Simulation summary

Sc2O (space group I41/amd) / r2SCAN / ρph(300 K) along the best-conducting direction (r2SCAN, SOC-corrected where applicable) 39.81 μΩ-cm
Li3MgZn (space group R3m), spin-orbit: if heavy / r2SCAN / ρph(300 K) along the best-conducting direction (r2SCAN, SOC-corrected where applicable) 14.18 μΩ-cm / resistivity anisotropy ρ_max/ρ_min (r2SCAN, with any spin-orbit correction) 1.10 / ρph(77 K) from Ziman's formula (r2SCAN, with any SOC correction) 2.42 μΩ-cm / r2SCAN phonon-limited temperature coefficient of resistivity α at 300 K with any correction for spin-orbit coupling 0.369 % per K / Drude relaxation time at 300 K (r2SCAN, with any spin-orbit correction) 8.2 fs / unscreened free-carrier plasma energy (r2SCAN meta-GGA, any SOC correction included) 6.38 eV